Simulation summary

Calculations on MgFeCu$_2$ (P4/nmm) with r²SCAN (remark: the magnetic order is undecided) yield a largest atomic moment of 3.04 μB, a magnetisation of 0.61 T, a size of the spin polarisation at Fermi level of 26 % and a lead of parallel spins over the best other order of 0.0 meV per magnetic atom. With r2SCAN+rVV10, we obtain for FePdSnGeS$_4$ (P$\bar{1}$) a net magnetic moment of 0.00 μB per atom. Calculations on Y2CoTi2N5 (P-1) with r²SCAN yield a lead of parallel spins over the best other order of -8 meV per magnetic atom. Calculations on the (01$\bar{1}$1) surface plane of BeScON (P3m1) with r²SCAN (remark: may be polar) yield a surface energy of 1.46 J/m².